Computed values

According to DFT-PBE, MgFeO₃ in R-3 (+1.5% equibiaxial strain in (0001)) has a cell volume per atom of 9.9 Å³ per atom.
According to PET-OMAD-S (machine-learned potential), Ni₈GeSi₇ in Cm (-0.8% equibiaxial strain in (001)) has an E_strained − E_unstrained of 0.975 meV atom⁻¹ and an avg. in-plane stress (+ = tension) of -1.653 GPa.
According to DFT (r2SCAN), MnSnAs₂O₈ in C2/c has a magnetic moment per atom of 0.25 μB per atom.
At the HSE06@PBE level, K₃SbO₃ in I-43m shows a calculated band gap of 4.10 eV.